Calculated properties

| crystal | symmetry | functional | result |
|---|---|---|---|
| Sc3TiCo4 | P4/mmm, #123 | r²SCAN | bare Drude plasma energy 4.27 eV; minimum Drude plasma frequency over polarization directions 4.10 eV; energy of the lowest plasmon mode 14.18 eV; opaque-surface solar absorptance α_sol 49 %; T_lum (film thickness 10 nm) 21 %; hyperbolic window width 0.00 eV |
| BaLa3Mg4 | Pmmm, #47 | r²SCAN | ε_2 at 0.5 eV excluding the intraband (Drude) term 46; ε_2 at 0.75 eV excluding the intraband (Drude) term 31; ε_2 at 1 eV excluding the intraband (Drude) term 30; ε_2 at 1.25 eV excluding the intraband (Drude) term 29; ε_2 at 1.5 eV excluding the intraband (Drude) term 23; ε_2 at 2 eV excluding the intraband (Drude) term 15 |
| Sc2Pd2Al | C2/c, #15 | r²SCAN | perceptual lightness L* 77; CIELAB a* 4; CIE b* 9; C* value in CIELAB color space 10 |
| CrNi6Rh2 | C2/m, #12 | r²SCAN | volume magnetization μ_0M 0.25 T; spin polarization at the Fermi level -61 % |
| NaCaBiBr6 | P-31c, #163 | r2SCAN+rVV10 | in-plane (ab) electron effective mass 1.9 m_e; electron effective mass along the c axis 6.1 m_e |
| C8H6O5Zn | C2/c, #15 | r2SCAN+rVV10 | average electron effective mass 12.00 m_e |
| HfNb2Al | P21/m | r²SCAN | 5d-projected electron count per Hf site in the occupied bands 3.0; centroid of the occupied Hf 5d PDOS (E_F = 0) -1.63 eV; 4d-projected electron count per Nb site in the occupied bands 4.3; centroid of the occupied Nb 4d PDOS (E_F = 0) -1.83 eV; 3p-projected electron count per Al site in the occupied bands 2.3; centroid of the occupied Al 3p PDOS (E_F = 0) -2.32 eV |
| CuHgF3 | P-1, #2 | r²SCAN | cell volume per atom 15.8 Å3/atom |
| K4MnSc3Te8 | R-3m, #166 | r2SCAN+rVV10 | magnetization M 0.25 μ_B/atom |
| CoPt2Cu | Pmmm, #47 | r²SCAN | Co local moment 2.25 Bohr magnetons; Pt local moment 0.26 Bohr magnetons; Cu local moment 0.05 Bohr magnetons |
| AcAgHg | P-6m2, #187 | r²SCAN | worst-axis resistivity scaling figure of merit ρ_0 × λ 22.6 ×10⁻¹⁶ Ω m² |
| LaScMn2Si2C | Cm | r²SCAN | 5d-projected electron count per La site in the occupied bands 2.3; 4f-projected electron count per La site in the occupied bands 0.2; centroid of the occupied La 4f PDOS (E_F = 0) -2.04 eV; 3d-projected electron count per Sc site in the occupied bands 1.7; centroid of the occupied Sc 3d PDOS (E_F = 0) -2.20 eV; 3d-projected electron count per Mn site in the occupied bands 5.7 |
| Fe(C3H6O)2(SCN)2 | P-1 | r2SCAN+rVV10 | energy separation between the spin-up and spin-down valence band maxima 0.74 eV; opposite-spin CBM relative to the overall CBM 0.96 eV |
| CsYCoCl6 | C2 | r2SCAN+U+rVV10 | Co local moment 2.69 Bohr magnetons |
| Rb2Ni2UTe4 | P-1, #2 | HSE | computed direct gap E_g^dir 1.45 eV |
| EuTi(BO3)2 | R-3, #148 | r²SCAN | computed direct gap E_g^dir 0.11 eV |